Computed values

crystal & space group & method & result \\
\hline
Ni(BrO$_4$)$_2$·6H$_2$O & P$\bar{3}$, no. 147 & HSE06 & electronic permittivity 2.54; refractive index 1.59; birefringence 0.002; reflectance below the gap 0.053; electronic polarisability 21.1 Å³ per formula unit \\
La$_3$InSe$_6$ & Cmc2$_1$, no. 36 & r2SCAN and r2SCAN+rVV10 & electronic permittivity 6.69; ionic permittivity 6.86; refractive index 2.59; birefringence 0.093; reflectance below the gap 0.196; electronic polarisability 46.9 Å³ per formula unit \\
Sr$_3$FeScO$_6$ & R$\bar{3}$c, no. 167 & HSE06 & electronic permittivity 3.90; refractive index 1.98; birefringence 0.135; reflectance below the gap 0.107; electronic polarisability 17.7 Å³ per formula unit \\
MgHf$_2$O$_5$ & Cmcm, no. 63 & HSE06 & electronic permittivity 3.39; refractive index 1.84; birefringence 0.058; reflectance below the gap 0.088; electronic polarisability 11.2 Å³ per formula unit \\
LuGaO$_3$ & P6$_3$/mmc, no. 194 & r2SCAN & electronic permittivity 3.95; ionic permittivity 16.3; refractive index 1.99; birefringence 0.019; reflectance below the gap 0.109; electronic polarisability 7.05 Å³ per formula unit \\
TmCrO$_3$ & Pnma, no. 62 & r2SCAN+U and HSE06 & electronic permittivity 4.57; ionic permittivity 10.9; refractive index 2.14; birefringence 0.040; reflectance below the gap 0.131; electronic polarisability 6.89 Å³ per formula unit \\
Au$_3$VSe$_4$ & P$\bar{4}$3m, no. 215 & HSE06 & electronic permittivity 7.71; refractive index 2.78; birefringence 0.000; reflectance below the gap 0.221; electronic polarisability 34.8 Å³ per formula unit \\
ZnS$_2$O$_7$ & P$\bar{1}$, no. 2 & r2SCAN & electronic permittivity 2.47; ionic permittivity 3.32; refractive index 1.57; birefringence 0.030; reflectance below the gap 0.049; electronic polarisability 10.4 Å³ per formula unit \\
CsAuSe & Cmcm, no. 63 & HSE06 & electronic permittivity 4.33; refractive index 2.08; birefringence 0.429; reflectance below the gap 0.123; electronic polarisability 13.1 Å³ per formula unit \\
Ruddlesden-Popper Ba$_3$Zr$_2$S$_7$ & I4/mmm, no. 139 & HSE06 & electronic permittivity 6.58; refractive index 2.57; birefringence 0.093; reflectance below the gap 0.193; electronic polarisability 49.6 Å³ per formula unit \\
Sr4CoSbO8 & Cmmm & HSE06 & electronic permittivity 3.85; refractive index 1.96; birefringence 0.108; reflectance below the gap 0.106; electronic polarisability 22.9 Å³ per formula unit \\
TaWO$_5$ & C2/c, no. 15 & HSE06 & electronic permittivity 5.50; refractive index 2.35; birefringence 0.331; reflectance below the gap 0.162; electronic polarisability 12.2 Å³ per formula unit \\